Computed values

1. La2Ga3Ge (#187): DFT (r2SCAN) formation energy from the elements -0.84 eV/atom
2. C4H14F6N8S2Si (P-1): r2SCAN+rVV10 formation energy from the elements -0.92 eV/atom
3. Y4PI5 (C2/m): r2SCAN+rVV10 formation energy from the elements -1.55 eV/atom
4. ScMgIn (#194): DFT (r2SCAN) formation energy from the elements -0.39 eV/atom